First-principles data

formula, space group, theory, alloy formation enthalpy from the I4̄2m parent compounds AgCu₂AsS₄ and AgCu₂AsSe₄ [meV/atom]
Ag2Cu4As2Se3S5, Cm, PBEsol, 4.873